Calculated properties

formula	space group	system	functional	result
CrB-type NbB	-	(100) surface plane, film thickness 9.8 Å	r2SCAN+D3(BJ)-ATM	density of states within about 0.2 eV of the Fermi level 0.446 states/eV per atom
orthorhombic Ga3In2P4As	Imm2	-	r2SCAN meta-GGA	formation energy -0.4 eV/atom
orthorhombic Sn3AlLa4	Pmm2	neutral vacancy on the La sublattice (V_La) (next to 7 Sn), supercell of 32 atoms	r2SCAN meta-GGA	density of states within about 0.4 eV of the Fermi level 0.774 states/eV per atom
orthorhombic AlGaSe3	Cmc21	-	PET-OMAD-S+D3(BJ) (machine-learned potential)	shear modulus (Hill average) 20.45 GPa; Young's modulus (Hill average) 53.45 GPa; highest zone-centre vibration of the computed cell 407.6 cm⁻¹; Poisson's ratio (Hill average) 0.307
UO2F2	-	sheet	DFT (PBEsol)	calculated band gap 2.4 eV
Ge6SSeTe4	P1	neutral Te vacancy (site 1 of 4), 24-atom cell	rev-vdW-DF2	calculated gap between filled and empty levels 0.186 eV
K2TlBr3	Immm	(010) surface, 6.5 Å film	r2SCAN meta-GGA	ionization energy 5.8 eV
monoclinic FeYF6	C2/m	sheet, number of layers: 2	r2SCAN+rVV10	mean distance to the nearest neighbour 1.972 Å; height between the outermost atoms 5.854 Å; mean spacing of the layers 3.580 Å
MoSi2-type Ti2Pd	I4/mmm	(101) surface, 5.9 Å film	DFT (PBEsol)	density of states within about 0.2 eV of the Fermi level 1.341 states/eV per atom
PbMn2Br6	-	sheet	HSE06 hybrid DFT	calculated widest gap near the Fermi level 4.374 eV; calculated gap between filled and empty levels 4.374 eV; largest spin moment on one atom 4.578 μB
hexagonal SnGaHf4N2	P-6m2	(11-20) surface plane, film thickness 6.4 Å	DFT (PBEsol)	surface energy 1.9 J/m2
monoclinic Cu2GeSTe2	Cm	-	DFT (PBEsol)	volume 23 Å³/atom